Calculated properties

PBE0-D3(BJ) on r2SCAN+rVV10 geometries predicts that one Ne atom in amorphous ZrO2 (at one cell's lowest site, centred 2.38 Å from the nearest atom of the undisturbed glass, closest contact Ne to Zr 2.52 Å) (remark: not checked against measurements; a learned potential made the glass) has an energy of solution from the gas phase (negative if energetically favourable) of 0.49 eV.

optB86b-vdW on r2SCAN geometries gives In replacing W in Si₂W (space group I4/mmm) (rich limits set by the pure elements or spontaneous vacancies, ignoring other compounds) (remark: not checked against measurements; may not be converged with the cell's size) a dissolution energy of In from bulk In (W-rich) of 5.14 eV and a dissolution energy of In from bulk In (Si-rich) of 4.22 eV.

RPBE on r2SCAN geometries predicts that Co on N's site in Ti2N (space group P42/mnm) (remark: not checked against measurements) has an E_sol(Co) vs. bulk Co and N₂ of 5.32 eV.

RPBE on r2SCAN geometries predicts that Pt replacing Si in Si₃Ti₅ (space group P6₃/mcm) (remark: not checked against measurements; a lower electronic state may exist) has a solution energy of Pt relative to bulk Pt and bulk Si of 0.44 eV.